Simulation summary

According to DSH, SbAlO3 (space group Cm) (same cell size and shape as SbGaO3) has a calculated band-gap energy of 4.80 eV.
At the SG4 level, Al3Se2S (space group P3m1) (same cell size and shape as Ga3Se2S) shows a calculated band-gap energy of 0.90 eV.
According to DFT-HSE06, TaWNiAl5 (space group Pmm2) has a calculated band-gap energy of 0.00 eV.
According to r2SCAN0, Ba2NiGe2O7 (space group P-421m) has a calculated band-gap energy of 4.35 eV.
According to PBEsol+SOC, TiFeSi2 (space group Fm-3m) (same cell size and shape as MnFeSi2) has a calculated band-gap energy of 0.00 eV.
At the DFT-HSE06 level, Cr3PtN (space group P-4m2) shows a calculated band-gap energy of 0.00 eV.
According to PBEsol+DMFT, Cr3Au5 (space group Cmmm) (-1.5% (001) biaxial strain) (remark: not the ground state) has a calculated band-gap energy of 0.00 eV.
According to r2SCAN50, C2H8MgN2O4Te2 (space group P21/c) (at 8 GPa) has a calculated band-gap energy of 5.66 eV.
According to GFN1-xTB (tight binding), PbGe3Si14C2 (space group Pm) (-1% biaxial strain in the (100) plane) has a calculated band-gap energy of 0.00 eV.
According to DD-PBE0, C16H22Br6F2As2Sn (space group P-1) has a calculated band-gap energy of 3.66 eV.
According to DFT-HSE06, Ta2TiMoSi4 (space group Pmm2) (uniaxial ε_[010] = +1%, ε_⊥ = 0) has a calculated band-gap energy of 0.00 eV.
According to DFT-HSE06, Pb4Sn3S6Se (space group Cm) (uniaxial ε_[010] = +2%, ε_⊥ = 0) (remark: doubtful: a control may not isolate what it is meant to, or may not be quite as described) has a calculated band-gap energy of 0.50 eV.
According to DFT-PBEsol, W3Pt (space group Pm-3n) (-1% (001) biaxial strain) has a calculated band-gap energy of 0.00 eV.
According to SCAN+rVV10, PdRu5Ge3 (space group Amm2) (same cell size and shape as PdPt5Ge3) has a calculated band-gap energy of 0.00 eV.
According to DFT-HSE06, HfTiGe2O8 (space group Imm2) (+0.75% (001) biaxial strain) has a calculated band-gap energy of 3.45 eV.
According to DFT-PBEsol, Hg4SrAs2 (space group R-3m) has a calculated band-gap energy of 0.00 eV.
At the r2SCAN+D3(BJ) level, B2Br3I3 (space group Pm) (under 6 GPa) shows a calculated band-gap energy of 2.48 eV.
At the PBEsol+DMFT level, MnPd7 (space group I4/mmm) shows a calculated band-gap energy of 0.00 eV.
At the DFT-HSE06 level, Bi2Te3 (space group R-3m) (at 1 GPa) shows a calculated band-gap energy of 0.00 eV. As measured, Bi2Te3 (tetradymite-type, R-3m) at ambient pressure has a band gap of 0.13 eV (300 K).
At the DFT-HSE06 level, AgCuSO4 (space group I-4) shows a calculated band-gap energy of 2.15 eV.
According to r2SCAN0, Cu2HgSiS2Se2 (space group Fmm2) has a calculated band-gap energy of 2.26 eV.
At the HSE06+D3(BJ) level, C4H4BI3N2 (space group P-1) shows a calculated band-gap energy of 2.50 eV.
At the DFT (LDA) level, InScB2N4 (space group P3m1) shows a calculated band-gap energy of 1.19 eV.
At the evGW0@r2SCAN level, dolomite (CaMgC2O6) (ε_[11-20] = +0.8%, uniaxial) shows a calculated band-gap energy of 9.18 eV.
At the DFT-HSE06 level, Li2AgAsI6 (space group R-3) shows a calculated band-gap energy of 2.48 eV.
According to DFT-HSE06, MgCr5Te8 (space group F-43m) has a calculated band-gap energy of 0.00 eV.
According to PBEsol+DMFT, B27-TiB has a calculated band-gap energy of 0.00 eV. Measurements on TiB (Pnma) find a band gap of 0 eV (a metal, no gap).
At the DFT-HSE06 level, BaRa2Sc3Si3H3 (space group R3) shows a calculated band-gap energy of 1.44 eV.
At the M08-SO level, Kr (space group Fm-3m) (under 4 GPa) shows a calculated band-gap energy of 10.68 eV. Measurements on Kr (solid) at ambient pressure find a band gap of 11.6 eV (ionization to conduction band bottom).
At the DFT-HSE06 level, Cu3Ag6In2 (space group C2/m) (on the lattice of Au3Ag6In2) shows a calculated band-gap energy of 0.00 eV.
At the DFT-HSE06 level, Al4ZrGeS10 (space group Amm2) shows a calculated band-gap energy of 1.41 eV.
According to LMBJ, SiGeO4 (space group I-4) ([100]–[001] shear strain: +3.6%) has a calculated band-gap energy of 7.88 eV.